## intermetallic PdAu (I4<sub>1</sub>/amd, No. 141)
DFT-LDA results
reflectance at 58.4 nm by TDDFT: 20.6 %
reflectance at 30.4 nm by TDDFT: 2.27 %
depth of absorption at 58.4 nm by TDDFT: 4.7 nm
depth of absorption at 30.4 nm by TDDFT: 9.3 nm

## GeH3F (Cmc21)
HSE06 hybrid DFT results
calculated least direct gap: 6.90 eV